crystal, symmetry, case, observed, functional, remark, result
AgSn2Bi, P2_1/m, "(010)-oriented surface, 13.0 Å film", -, GGA-PBEsol, -, work function Φ 4.27 eV
ScPd2In2, P-3m1, "(0001)-oriented surface, 10.9 Å film", -, WC, doubtful: it includes the strain energy of another functional's geometry, E_surf 1.11 J/m2
TiTaB3, Cmcm, -, -, HSE03, -, DOS near EF (about ±0.2 eV) 0.136 states/eV per atom
LaIrAl2, R3m, "(11-20)-oriented surface, 8.7 Å film", -, vdW-DF3-opt2, -, DOS near EF (about ±0.2 eV) 0.556 states/eV per atom
WRh, P-1, -, "WRh (phase not stated): band gap = 0 eV (a metal, no gap)", HSE, -, computed energy band gap 0.00 eV
Zr2TiN, P6_3/mmc, "(11-20)-oriented surface, 4.8 Å film", -, r2SCAN+D3(BJ)-ATM+SOC, -, work function Φ 3.19 eV
Ba2SrAlO, P4/mmm, -, -, r2SCAN+rVV10, -, formation energy from the elements -1.26 eV per atom
CaHgBr2, R-3m, "(11-20)-oriented surface, 6.2 Å film", -, HSE, -, electron affinity χ 2.01 eV
BiSb3SeTe5, Imm2, -, -, GGA-PBEsol, -, DOS near EF (about ±0.4 eV) 0.612 states/eV per atom
CoPd3, P4/mmm, -, -, HSE12s, -, computed energy band gap 0.00 eV
Ga3AlAs2Sb2, C2, "neutral Ga vacancy (site 2 of 2), 32-atom cell, from the pure elements", -, GGA-PBEsol, -, defect formation enthalpy ΔHf 2.42 eV
CaLaCo4Ge4, P4/mmm, "(101) surface, 3.7 Å film", -, GGA-PBEsol, doubtful, DOS near EF (about ±0.2 eV) 0.679 states/eV per atom